| crystal | space group | method | c13 [GPa] | c33 [GPa] | c44 [GPa] |
|---|---|---|---|---|---|
| rhombohedral ZnMgSe2 | #160 | LDA | 44.60 | 103.7 | 12.78 |